{"compound": "orthorhombic Ti2NbHfO8", "space_group": "C222, No. 21", "method": "PBE", "volume [Å³/atom]": 12.8}
{"compound": "tetragonal Al2GaInSb4", "space_group": "P-4m2, No. 115", "method": "PET-MAD-S 1.6 (machine-learned potential)", "elastic constant C44 [GPa]": 32.41, "Poisson's ratio (Hill average)": 0.280, "Vickers hardness (empirical estimate) [GPa]": 3.736, "longitudinal speed of sound in a polycrystal [km/s]": 4.062, "transverse speed of sound in a polycrystal [km/s]": 2.245, "elastic Debye temperature [K]": 237.9}